First-principles data

1. In2Ga2AlAs5 in R3m, no. 160, (11-20) facet, 4.1 Å thick film: PBEsol E_vac − E_VBM 5.3 eV
2. ReSTe in F-43m, no. 216, (001) facet, 5.1 Å thick film: PBE work function Φ 4.8 eV
3. Sn2GeSiO8 in C2/m, no. 12: MACE-MPA-0 (machine-learned potential) bulk modulus K 206 GPa
4. cubic CsPbBr3 in Pm-3m, no. 221: PBE+D3(BJ) calculated band gap 1.8 eV
5. 4H-SiC in P63mc, (10-10) surface, 8.0 Å film, hydrogen-capped: revPBE+D3(BJ) calculated band gap 2.8 eV [observed: bulk SiC (4H, P63mc): band gap = 3.2 eV (298 K)]
6. zinc-blende CdS, (110) facet, 6.2 Å thick film: PET-OMat-S (machine-learned potential) surface energy σ 0.4 J/m2
7. alpha-quartz GeO2 in P3121, no. 152, (0001) facet, 11.6 Å thick film: HSEsol calculated band gap 5.1 eV [observed: bulk GeO2 (hexagonal, quartz type, P3121): band gap = 6.6 eV]
8. MoSeTe in Cm: PET-OMat-S+D3(BJ) (machine-learned potential) bulk modulus K 54 GPa